hybrid DFT (HSE06) predicts that InAlGa2As3Sb (space group Cm) (remark: doubtful: it includes the strain energy of another functional's geometry) has a mixing enthalpy with respect to Cm InGa<sub>3</sub>As<sub>3</sub>Sb and Cm InAl<sub>3</sub>As<sub>3</sub>Sb of -2.292 meV per atom.